Computed values

MgIr3Ga2 (space group P4/mmm, #123), (001) facet, terminated by Mg over Ir and, on the other side, terminated by Ir over Ga by r²SCAN => average surface energy 2.24 J m⁻², mean tensile surface stress τ (in-plane average) 1.3 N/m
BaZn3V2O8(OH)2 (space group R-3m, #166), Mo_V by r²SCAN with HSE06 band edges (remark: By its imaginary polar vibration the perfect crystal would distort at 0 K, and these numbers are for the undistorted form) => spectral width of the emission at T = 300 K (h⁺ capture, initial q = 0) 0.78 eV